According to r2SCAN meta-GGA, VMo5B4 (P4/m) has an absolute value of the nuclear quadrupole coupling constant of boron of 0.223 MHz and a highest pure quadrupole resonance frequency of boron of 0.128 MHz.
At the r2SCAN meta-GGA level, SrCaAgGa (Amm2) shows an absolute value of the nuclear quadrupole coupling constant of calcium of 1.59 MHz, a highest pure quadrupole resonance frequency of calcium of 0.335 MHz, an electric field gradient Vzz at Ag of 13.4 ×10²¹ V/m², a η of the EFG at Ag of 0.66, an electric field gradient Vzz at Ga of 5.49 ×10²¹ V/m² and a η of the EFG at Ga of 0.35.